1. 8-formula-unit perovskite BaZrO3 cell containing 2 Al in place of Zr and 1 vacant O site, lowest arrangement found, stress-free, space group Amm2: DD-PBE0 on r²SCAN+rVV10 geometries (remark: not checked against measurements; its symmetry isn't settled) calculated bandgap energy 4.89 eV
2. calcium-doped ZrO2, antipolar orthorhombic phase (Pbca), 6.25% of cation sites doped, 3.12% of oxygen sites vacant as compensation, clamped to the polar phase's (001) plane at 0% biaxial strain, in its own lowest orientation, one quasi-random Zr30Ca2O62 cell: HSE06 on r²SCAN+rVV10 geometries (remark: not checked against measurements) calculated bandgap energy (counting any defect levels) 5.07 eV
3. an antiparallel bilayer of GaSe-type AlS on HfS2 in AbC BaaB stacking, sites lettered from the bottom, anions in capitals, strained to a common lattice: r²SCAN+rVV10 (remark: not checked against measurements) calculated bandgap energy 1.15 eV
4. wurtzite AlN with Mg on 16.7% of the cation sites and Ti on 16.7% of the cation sites, (0001) film at +2% biaxial strain, one quasi-random Al32Mg8Ti8N48 cell, uniform polarization reversal through the layered hexagonal structure: HSE06 on r²SCAN+rVV10 geometries calculated bandgap energy (at the transition state) 1.47 eV
5. α-In2Se3-type monolayer of GaInSe2Te with Se-Ga-Te-In-Se stacking from the bottom, the polar form is the one with its fourfold metal below, in the reversed form with its fourfold metal above, on the polar form's lattice: r²SCAN (remark: not checked against measurements) calculated bandgap energy 0.46 eV
6. Gd-substituted SrZrO3 perovskite (2 Gd replacing Sr, 1 Sr vacancy, 8-f.u. cell), lowest arrangement found, stress-free, space group Pm: HSE06 on r²SCAN+rVV10 geometries (remark: not checked against measurements; 4f levels left out) calculated bandgap energy 5.45 eV
7. scandium-doped HfO2, antipolar orthorhombic phase (Pbca), 6.25% of cation sites doped, 1.56% of oxygen sites vacant as compensation, clamped to the polar phase's (111) plane at +2% biaxial strain, in its own lowest orientation, one quasi-random Hf30Sc2O63 cell: LDA (remark: not checked against measurements) calculated bandgap energy (counting any defect levels) 3.48 eV
8. layered hexagonal AlN alloyed with Mg and Si (8.33% and 8.33% of the cation sublattice, respectively), flat layers imposed, clamped to the wurtzite phase's (0001) plane at 0% biaxial strain, one quasi-random Al40Mg4Si4N48 cell: HSE06 on r²SCAN+rVV10 geometries (remark: this method missed its lab check) calculated bandgap energy (counting any defect levels) 4.57 eV
9. perovskite BaTiO3 with 1 Al for Ti and 1 interstitial H in 8 formula units, lowest arrangement found, stress-free, space group P1: HSE06 on r²SCAN+rVV10 geometries (remark: not checked against measurements) calculated bandgap energy 3.49 eV
10. non-polar Pbcn phase of HfO2 with 6.25% of the cations replaced by Ba and 6.25% by Mo, stress-free, one quasi-random Hf28Ba2Mo2O64 cell: r²SCAN (remark: not checked against measurements) calculated bandgap energy (counting any defect levels) 2.51 eV
11. polar orthorhombic (Pca21) Hf0.5Zr0.5O2, clamped to the polar phase's (011) plane at +1% biaxial strain, in its own lowest orientation, one quasi-random Hf16Zr16O64 cell: PBEsol (remark: not checked against measurements) calculated bandgap energy 4.01 eV
12. polar orthorhombic (Pca21) ZrO2 with Sn on 6.25% of the cation sites, clamped to the polar phase's (001) plane at -2% biaxial strain, in its own lowest orientation, one quasi-random Zr30Sn2O64 cell: HSE06 on r²SCAN+rVV10 geometries (remark: not checked against measurements) calculated bandgap energy (counting any defect levels) 5.32 eV
13. wz-GaN:Mg,Si with 16.7% Mg and 16.7% Si as percentages of all cation sites, (0001) film at +2% biaxial strain, one quasi-random Ga32Mg8Si8N48 cell, uniform polarization reversal through the layered hexagonal structure: HSE06 on r²SCAN+rVV10 geometries calculated bandgap energy (at the transition state) 2.87 eV
14. SnSSe (Se-Sn-S from the bottom) on PtSe2 bilayer in AbC AbC stacking, sites lettered from the bottom, anions in capitals, strained to a common lattice: HSE06 on r²SCAN+rVV10 geometries (remark: not checked against measurements) calculated bandgap energy 1.14 eV
15. Hf0.25Zr0.75O2:Ti (Pca2₁, Ti on 3.12% of cation sites), stress-free, one quasi-random Zr24Hf7TiO64 cell, uniform polarization reversal with oxygen crossing the cation planes, through Pbcm: HSE06 on r²SCAN+rVV10 geometries calculated bandgap energy (at the transition state) 4.79 eV
16. layered hexagonal AlN alloyed with Ca and Zr (8.33% and 8.33% of the cation sublattice, respectively), flat layers imposed, clamped to the wurtzite phase's (0001) plane at -1% biaxial strain, one quasi-random Al40Ca4Zr4N48 cell: PBEsol (remark: the same calculation in HSE06 missed its lab check) calculated bandgap energy (counting any defect levels) 1.57 eV